{"formula": "(010)-oriented monoclinic TiGeSi surface", "sg": "C2/c", "case": "8.3 Å slab", "xc": "PBEsol", "calculated band gap [eV]": 0.00}